DFT results

Calculations on CuHg2GaSe4 (I-4) ([110], [001] shear strain component = +2.25%) with DFT (PBEsol) yield a calculated E_gap of 0.0 eV. With evGW0@r2SCAN, we obtain for Mg3VO4 (P2/c) (-3.6% biaxial strain in the (100) plane, other dimensions held) a calculated E_gap of 3.9 eV. With r2SCAN meta-GGA, we obtain for CsKAgSb (P21/m) (-3.6% biaxial strain in (001), no Poisson relaxation) a calculated E_gap of 1.2 eV. Calculations on ordered In0.4Ga0.2Al0.4P (I-4m2) ([110], [001] shear strain component = +2.25%) with HSE06 hybrid DFT yield a calculated E_gap of 2.1 eV.